Calculated properties

Compound; Symmetry; Case; Method; Result
Bi3SnPd12; P4/mmm; 119Sn Mössbauer spectrum; DFT (r2SCAN); "Sn isomer shift relative to CaSnO3 or SnO2 1.67 mm/s; quadrupole splitting (QS) at the Sn site 0.15 mm/s; electric field gradient Vzz at Sn -1.79 ×10²¹ V/m²; EFG asymmetry parameter η at the Sn site 0.00"
Bi3GaZr2; P-4m2; -; DFT (r2SCAN); "Im ε_inter at ħω = 3 eV 26; Im ε_inter at ħω = 5 eV 9.2"